Simulation summary

compound, symmetry, case, theory, remark, result, measured
C3H5N3O8, Cmc21, at 2 GPa, HISS, -, theoretical E_gap 6.44 eV, -
Cu7Pt5, "Cmmm, #65", -, PBEsol, -, density of electronic states g(E) within roughly 0.4 eV on either side of the Fermi level 0.634 states/eV per atom; G_VRH 58.69 GPa; modulus of elasticity (Hill average) 161.3 GPa; polycrystalline Poisson's ratio ν (Hill average) 0.374; longitudinal sound speed in the polycrystalline material 4.410 km s⁻¹; polycrystalline transverse sound velocity 1.976 km s⁻¹, -
Li3NbO4 (lithium orthoniobate), "I-42m, #121", -, MACE-MPA-0+D3(BJ) (machine-learned potential), -, elastic stiffness coefficient c44 46.73 GPa; polycrystalline Poisson's ratio ν (Hill average) 0.293; longitudinal sound speed in the polycrystalline material 5.827 km s⁻¹; polycrystalline transverse sound velocity 3.154 km s⁻¹; θD from elastic constants 464.9 K, -
CoLaGe3, "I4mm, #107", -, PBEsol+DMFT, -, theoretical E_gap 0.00 eV, "band gap = 0 eV (a metal, no gap)"
MgPbSSe, R3m, -, PET-OMat-S (machine-learned potential), without LO-TO splitting, highest Γ-point phonon frequency 226 cm^-1, -
TiLi4S4, "I-42m, #121", -, HSE06, -, mean atomic volume 20.5 Å^3/atom, -
Gd3Si2, "P4/mbm, #127", -, HSE06, -, density of electronic states g(E) within roughly 0.2 eV on either side of the Fermi level 0.451 states/eV per atom; spin polarization near the Fermi level 26.98 %; maximum site-projected spin moment 7.472 Bohr magnetons, -
Mg3Si2GeP6, C2, -, r2SCAN, doubtful, directionally averaged hole effective mass (harmonic mean) 0.780 m_e, -